Computed values

## reaction Ni(iPr-dad)2(g) + Al(CH3CH(CH2)CH3)3(g) → NiAl(s) + 8 CH3CCH(g) + 4 HCN(g) + 23/2 H2(g), iPr-dad: 1,4-diisopropyl-1,4-diazabutadiene
r2SCAN+rVV10//rev-vdW-DF2 results
remark: this method missed its lab check, putting depositions too far uphill
reaction energy (electronic): 28.83 eV
ΔG at 200 °C with each gas at 1 bar: 9.89 eV
ΔG at 300 °C with each gas at 1 bar: 6.66 eV
ΔG at 400 °C with each gas at 1 bar: 3.41 eV

## reaction Ru(dmbd)(CO)3(g) + 3 [AlH(CH3)2]2(g) → RuAl6(s) + dmbd(g) + 3 CO(g) + 6 CH3(g) + 6 CH4(g), dmbd: 2,3-dimethylbutadiene
rev-vdW-DF2 results
remark: this method missed its lab check, putting depositions too far uphill
reaction energy (electronic): 9.29 eV
ΔG at 200 °C with each gas at 1 bar: 1.61 eV
ΔG at 300 °C with each gas at 1 bar: 0.10 eV
ΔG at 400 °C with each gas at 1 bar: -1.38 eV

## reaction IrH(PF3)4(g) + 5 Al(CH3)3(g) + 13 H2(g) → IrAl(s) + 4 AlF3(g) + 15 CH4(g) + 4 PH3(g)
optB88-vdW//rev-vdW-DF2 results
remark: this method missed its lab check, putting depositions too far uphill
reaction energy (electronic): -19.13 eV
ΔG at 200 °C with each gas at 1 bar: -20.07 eV
ΔG at 300 °C with each gas at 1 bar: -20.52 eV
ΔG at 400 °C with each gas at 1 bar: -20.89 eV

## net reaction Mo(CH2CHCHCH2)3(gas) + 12 NH3(gas) → Mo(solid) + 12 HCN(gas) + 21 H2(gas)
optB88-vdW//rev-vdW-DF2 results
remark: this method missed its lab check, putting depositions too far uphill
reaction energy (electronic): 23.38 eV
ΔG at 200 °C with each gas at 1 bar: 5.76 eV
ΔG at 300 °C with each gas at 1 bar: 3.07 eV
ΔG at 400 °C with each gas at 1 bar: 0.33 eV

## reaction consuming 4 IrF6(g) and 11 SiH3CH3(g) and releasing 6 SiF4(g), 11 H2(g) and 11 CH4(g) per Ir4Si5(s) formed
r2SCAN+rVV10//rev-vdW-DF2 results
remark: this method missed its lab check, putting depositions too far uphill
reaction energy (electronic): -66.90 eV
ΔG at 200 °C with each gas at 1 bar: -72.68 eV
ΔG at 300 °C with each gas at 1 bar: -73.91 eV
ΔG at 400 °C with each gas at 1 bar: -75.16 eV

## reaction Ti(C6H6)2(g) + 3 [Al(CH3)2Cl]2(g) + 9/2 H2(g) → Al3Ti(s) + 3 Al(CH3)Cl2(g) + 2 C6H6(g) + 9 CH4(g)
RPBE//rev-vdW-DF2 results
remark: this method missed its lab check, putting depositions too far uphill
reaction energy (electronic): -4.97 eV
ΔG at 200 °C with each gas at 1 bar: -7.68 eV
ΔG at 300 °C with each gas at 1 bar: -8.35 eV
ΔG at 400 °C with each gas at 1 bar: -8.98 eV

## reaction 5/2 Mo(s) + CH3OH(g) → Mo2C(s) + 1/2 MoO2(s) + 2 H2(g)
optB88-vdW//rev-vdW-DF2 results
remark: not checked against measurements
reaction energy (electronic): -1.53 eV
ΔG at 200 °C with each gas at 1 bar: -2.25 eV
ΔG at 300 °C with each gas at 1 bar: -2.31 eV
ΔG at 400 °C with each gas at 1 bar: -2.38 eV

## reaction Ir(acac)3(g) + 24 N2O(g) → Ir(s) + 15 CO2(g) + 21/2 H2(g) + 24 N2(g), acac: acetylacetonate
r2SCAN+rVV10//rev-vdW-DF2 results
remark: this method missed its lab check, putting depositions too far uphill
reaction energy (electronic): -53.99 eV
ΔG at 200 °C with each gas at 1 bar: -73.34 eV
ΔG at 300 °C with each gas at 1 bar: -76.71 eV
ΔG at 400 °C with each gas at 1 bar: -80.14 eV

## reaction of gaseous TaI5 with 13/4 SiH4(g) to give solid TaSi2, 5/4 SiI4(g) and 13/2 H2(g)
r2SCAN+rVV10//rev-vdW-DF2 results
remark: this method missed its lab check, putting depositions too far uphill
reaction energy (electronic): -1.69 eV
ΔG at 200 °C with each gas at 1 bar: -3.53 eV
ΔG at 300 °C with each gas at 1 bar: -3.87 eV
ΔG at 400 °C with each gas at 1 bar: -4.23 eV

## reaction 1.321 TaSi2(s) + TaI5(g) → 0.4643 Ta5Si3(s) + 5/4 SiI4(g)
rev-vdW-DF2 results
remark: this method missed its lab check, putting depositions too far uphill
reaction energy (electronic): -0.09 eV
ΔG at 200 °C with each gas at 1 bar: -0.26 eV
ΔG at 300 °C with each gas at 1 bar: -0.30 eV
ΔG at 400 °C with each gas at 1 bar: -0.33 eV

## reaction 2 Al(CH3CH(CH2)CH3)3(g) + 1/2 [RhCl(CO)2]2(g) → RhAl(s) + Al(CH3CH(CH2)CH3)2Cl(g) + 4 CH3C(CH2)CH3(g) + 2 CO(g) + 2 H2(g)
optB88-vdW//rev-vdW-DF2 results
remark: this method missed its lab check, putting depositions too far uphill
reaction energy (electronic): 1.17 eV
ΔG at 200 °C with each gas at 1 bar: -4.05 eV
ΔG at 300 °C with each gas at 1 bar: -4.99 eV
ΔG at 400 °C with each gas at 1 bar: -5.93 eV

## reaction Rh(C2H4)2Cp(g) + 3/2 SiH2Cl2(g) → RhSi(s) + CpH(g) + 1/2 SiCl2(g) + 2 C2H4(g) + 2 HCl(g)
rev-vdW-DF2 results
remark: this method missed its lab check, putting depositions too far uphill
reaction energy (electronic): 0.80 eV
ΔG at 200 °C with each gas at 1 bar: -1.37 eV
ΔG at 300 °C with each gas at 1 bar: -1.80 eV
ΔG at 400 °C with each gas at 1 bar: -2.22 eV

## the reaction Ta(CH3O)5(g) + 3 Al(CH3)3(g) → Al3Ta(s) + 3/2 CH3OH(g) + 7/2 CO(g) + 9 CH4(g)
optB88-vdW//rev-vdW-DF2 results
remark: this method missed its lab check, putting depositions too far uphill
reaction energy (electronic): 2.70 eV
ΔG at 200 °C with each gas at 1 bar: -3.04 eV
ΔG at 300 °C with each gas at 1 bar: -4.15 eV
ΔG at 400 °C with each gas at 1 bar: -5.23 eV

## reaction 1/2 [RhCl3]2(g) + 3/2 HCOOH(g) → Rh(s) + 3/2 CO2(g) + 3 HCl(g)
optB88-vdW//rev-vdW-DF2 results
remark: this method missed its lab check, putting depositions too far uphill
reaction energy (electronic): -1.55 eV
ΔG at 200 °C with each gas at 1 bar: -3.23 eV
ΔG at 300 °C with each gas at 1 bar: -3.52 eV
ΔG at 400 °C with each gas at 1 bar: -3.81 eV

## the reaction Nb(N(CH3)2)5(g) + 2 SiCl4(g) + 3/2 H2(g) → NbSi2(s) + 5 HCN(g) + 5 CH4(g) + 8 HCl(g)
rev-vdW-DF2 results
remark: this method missed its lab check, putting depositions too far uphill
reaction energy (electronic): 11.36 eV
ΔG at 200 °C with each gas at 1 bar: 0.49 eV
ΔG at 300 °C with each gas at 1 bar: -1.51 eV
ΔG at 400 °C with each gas at 1 bar: -3.50 eV

## reaction Ni(dmap)2(g) → Ni(s) + 2 CH3N(CH3)CH2C(CH3)O(g) + H2(g), dmap: 1-dimethylamino-2-propoxide
rev-vdW-DF2 results
remark: this method missed its lab check, putting depositions too far uphill
reaction energy (electronic): 1.03 eV
ΔG at 200 °C with each gas at 1 bar: -1.21 eV
ΔG at 300 °C with each gas at 1 bar: -1.61 eV
ΔG at 400 °C with each gas at 1 bar: -2.01 eV

## the reaction Ru(CH2CHCH2)2(cod)(g) + 3/2 CH3OH(g) → Ru(s) + 14/3 CH3CHCH2(g) + 3/2 CO(g), cod: 1,5-cyclooctadiene
r2SCAN+rVV10//rev-vdW-DF2 results
remark: this method missed its lab check, putting depositions too far uphill
reaction energy (electronic): 1.23 eV
ΔG at 200 °C with each gas at 1 bar: -2.71 eV
ΔG at 300 °C with each gas at 1 bar: -3.45 eV
ΔG at 400 °C with each gas at 1 bar: -4.20 eV

## reaction Sc(Me-amd)3(g) + 3 Al(CH3)3(g) → Al3Sc(s) + 3 CH3CHNCH3(g) + 9/2 C2H4(g) + 3 HCN(g) + 6 H2(g), Me-amd: N,N'-dimethylacetamidinate
r2SCAN+rVV10//rev-vdW-DF2 results
remark: this method missed its lab check, putting depositions too far uphill
reaction energy (electronic): 14.14 eV
ΔG at 200 °C with each gas at 1 bar: 5.38 eV
ΔG at 300 °C with each gas at 1 bar: 3.86 eV
ΔG at 400 °C with each gas at 1 bar: 2.34 eV

## reaction Cu(hfac)2(g) + 2 [AlI3]2(g) + 4 H2(g) → CuAl2(s) + 2 Al(hfac)I2(g) + 8 HI(g), hfac: hexafluoroacetylacetonate
optB88-vdW//rev-vdW-DF2 results
remark: this method missed its lab check, putting depositions too far uphill
reaction energy (electronic): 4.60 eV
ΔG at 200 °C with each gas at 1 bar: 2.18 eV
ΔG at 300 °C with each gas at 1 bar: 1.74 eV
ΔG at 400 °C with each gas at 1 bar: 1.30 eV

## reaction Co(Me-amd)2(g) + Al(CH3)3(g) → CoAl(s) + 2 CH3CN(g) + 5/2 C2H4(g) + 2 HCN(g) + 9/2 H2(g), Me-amd: N,N'-dimethylacetamidinate
optB88-vdW//rev-vdW-DF2 results
remark: this method missed its lab check, putting depositions too far uphill
reaction energy (electronic): 5.17 eV
ΔG at 200 °C with each gas at 1 bar: -1.56 eV
ΔG at 300 °C with each gas at 1 bar: -2.71 eV
ΔG at 400 °C with each gas at 1 bar: -3.86 eV

## reaction of gaseous WBr5 with 13/4 SiH2Cl2(g) to give solid WSi2, 5/4 SiBr4(g) and 13/2 HCl(g)
rev-vdW-DF2 results
remark: this method missed its lab check, putting depositions too far uphill
reaction energy (electronic): 0.99 eV
ΔG at 200 °C with each gas at 1 bar: -0.93 eV
ΔG at 300 °C with each gas at 1 bar: -1.30 eV
ΔG at 400 °C with each gas at 1 bar: -1.68 eV

## the reaction Co(iPr-dad)2(g) + 1/3 Si3H8(g) → CoSi(s) + 2 CH3CH(CH3)NCCHNC(CH3)CH3(g) + 10/3 H2(g), iPr-dad: 1,4-diisopropyl-1,4-diazabutadiene
optB88-vdW//rev-vdW-DF2 results
remark: this method missed its lab check, putting depositions too far uphill
reaction energy (electronic): 2.60 eV
ΔG at 200 °C with each gas at 1 bar: -0.85 eV
ΔG at 300 °C with each gas at 1 bar: -1.45 eV
ΔG at 400 °C with each gas at 1 bar: -2.05 eV

## reaction Ru(CO)5(g) + 2 [Al(CH3)2Cl]2(g) → RuAl2(s) + 2 Al(CH3)Cl2(g) + 5 CO(g) + 6 CH3(g)
RPBE//rev-vdW-DF2 results
remark: this method missed its lab check, putting depositions too far uphill
reaction energy (electronic): 13.37 eV
ΔG at 200 °C with each gas at 1 bar: 5.63 eV
ΔG at 300 °C with each gas at 1 bar: 4.21 eV
ΔG at 400 °C with each gas at 1 bar: 2.81 eV

## reaction 9 AlH3(N(CH3)3)(g) + 2 Co(CO)3(NO)(g) → Co2Al9(s) + 9 N(CH3)3(g) + 6 CO(g) + 23/2 H2(g) + N2(g) + 2 H2O(g)
r2SCAN+rVV10//rev-vdW-DF2 results
remark: this method missed its lab check, putting depositions too far uphill
reaction energy (electronic): -2.52 eV
ΔG at 200 °C with each gas at 1 bar: -13.96 eV
ΔG at 300 °C with each gas at 1 bar: -16.21 eV
ΔG at 400 °C with each gas at 1 bar: -18.48 eV

## the reaction TaCl5(g) + 5 Al(CH3)3(g) → Ta(s) + 5 Al(CH3)2Cl(g) + 5 CH3(g)
r2SCAN+rVV10//rev-vdW-DF2 results
remark: this method missed its lab check, putting depositions too far uphill
reaction energy (electronic): 6.11 eV
ΔG at 200 °C with each gas at 1 bar: 2.90 eV
ΔG at 300 °C with each gas at 1 bar: 2.31 eV
ΔG at 400 °C with each gas at 1 bar: 1.74 eV

## reaction 4 IrSi(s) + SiH4(g) → Ir4Si5(s) + 2 H2(g)
r2SCAN+rVV10//rev-vdW-DF2 results
remark: not checked against measurements
reaction energy (electronic): -0.76 eV
ΔG at 200 °C with each gas at 1 bar: -1.17 eV
ΔG at 300 °C with each gas at 1 bar: -1.25 eV
ΔG at 400 °C with each gas at 1 bar: -1.33 eV

## the reaction Co(CO)3(NO)(g) + 2 SiH4(g) → CoSi2(s) + 3 CO(g) + 4 H2(g) + NO(g)
rev-vdW-DF2 results
remark: this method missed its lab check, putting depositions too far uphill
reaction energy (electronic): 2.07 eV
ΔG at 200 °C with each gas at 1 bar: -1.14 eV
ΔG at 300 °C with each gas at 1 bar: -1.75 eV
ΔG at 400 °C with each gas at 1 bar: -2.35 eV

## reaction 2 NiSi(s) + NiCl2(g) → 3/2 Ni2Si(s) + 1/2 SiCl4(g)
r2SCAN+rVV10//rev-vdW-DF2 results
remark: this method missed its lab check, putting depositions too far uphill
reaction energy (electronic): -3.12 eV
ΔG at 200 °C with each gas at 1 bar: -2.62 eV
ΔG at 300 °C with each gas at 1 bar: -2.52 eV
ΔG at 400 °C with each gas at 1 bar: -2.42 eV

## reaction 3 RhF6(g) + 17/2 SiH4(g) → Rh3Si4(s) + 9/2 SiF4(g) + 17 H2(g)
RPBE//rev-vdW-DF2 results
remark: this method missed its lab check, putting depositions too far uphill
reaction energy (electronic): -47.72 eV
ΔG at 200 °C with each gas at 1 bar: -52.96 eV
ΔG at 300 °C with each gas at 1 bar: -53.96 eV
ΔG at 400 °C with each gas at 1 bar: -55.00 eV

## reaction CO(g) → 1/2 C(s) + 1/2 CO2(g)
optB88-vdW//rev-vdW-DF2 results
remark: not checked against measurements
reaction energy (electronic): -1.21 eV
ΔG at 200 °C with each gas at 1 bar: -0.71 eV
ΔG at 300 °C with each gas at 1 bar: -0.62 eV
ΔG at 400 °C with each gas at 1 bar: -0.53 eV

## reaction 2 RuCp2(g) + 3 SiH2I2(g) → Ru2Si3(s) + 10 C2H2(g) + 3 H2(g) + 3 I2(g)
rev-vdW-DF2 results
remark: this method missed its lab check, putting depositions too far uphill
reaction energy (electronic): 21.56 eV
ΔG at 200 °C with each gas at 1 bar: 12.45 eV
ΔG at 300 °C with each gas at 1 bar: 10.76 eV
ΔG at 400 °C with each gas at 1 bar: 9.06 eV

## reaction 4 TaSi2(s) + Ta((CH3)3CN)(N(CH3)2)3(g) → Si3N4(s) + 5 SiC(s) + 5 TaC(s) + 27/2 H2(g)
rev-vdW-DF2 results
remark: this method missed its lab check, putting depositions too far uphill
reaction energy (electronic): -6.76 eV
ΔG at 200 °C with each gas at 1 bar: -16.00 eV
ΔG at 300 °C with each gas at 1 bar: -17.31 eV
ΔG at 400 °C with each gas at 1 bar: -18.64 eV